Computed values

Task: estimate the DD-r2SCANH with spin-orbit coupling result for potassium silver arsenide (K2AgAs) (Cmcm).
Answer: offset of the lowest direct gap above the band gap computed with DD-r²SCANH 0.14 eV

Task: estimate the DD-r2SCANH with spin-orbit coupling result for lithium calcium zirconium selenide (Li2CaZrSe4) (C2).
Answer: offset of the lowest direct gap above the band gap computed with DD-r²SCANH 0.07 eV

Q: What does DD-r2SCANH with spin-orbit coupling give for RhPS (P213)?
A: The offset of the lowest direct gap above the band gap computed with DD-r²SCANH is 0.25 eV.

Task: estimate the DD-r2SCANH result for h-boron nitride.
Answer: offset of the lowest direct gap above the band gap computed with DD-r²SCANH 0.51 eV

Q: What does DD-r2SCANH with spin-orbit coupling give for CsBa2Ta3O10 (P4/mmm)?
A: The offset of the lowest direct gap above the band gap computed with DD-r²SCANH is 0.32 eV.

Q: What does DD-r2SCANH with spin-orbit coupling give for columbite calcium metaniobate?
A: The offset of the lowest direct gap above the band gap computed with DD-r²SCANH is 0.06 eV.

Q: What does DD-r2SCANH with spin-orbit coupling give for Li5AsO5 (C2/m)?
A: The offset of the lowest direct gap above the band gap computed with DD-r²SCANH is 0.32 eV.

Q: What does DD-r2SCANH with spin-orbit coupling give for Cs2MgSiO4 (Cmc2_1)?
A: The offset of the lowest direct gap above the band gap computed with DD-r²SCANH is 0.03 eV.